At the r2SCAN on HSE06 geometries level, a chromium-on-silicon substitution (Cr_{Si}) in α-quartz silica (charge -2, spin 2, about C2 symmetry, nucleus: O with 1 Si at 1.56 Å and 1 Cr at 1.98 Å, 1.98 Å from the atom with the most spin, mean of 2 alike) shows a quadrupole coupling eQVzz/h of ¹⁷O of -2.90 MHz and a net spin on the atom (in its Voronoi cell) of 0.071 electrons.

At the r2SCAN on HSE06 geometries level, a molybdenum-on-hafnium substitution (Mo_{Hf}) in monoclinic hafnium oxide (charge -1, spin 3/2, about C1 symmetry, nucleus: O with 3 Hf at 2.12 to 2.24 Å and 1 Mo at 2.23 Å, 2.23 Å from the atom with the most spin) shows a quadrupole coupling eQVzz/h of ¹⁷O of -0.80 MHz and a net spin on the atom (in its Voronoi cell) of 0.063 electrons.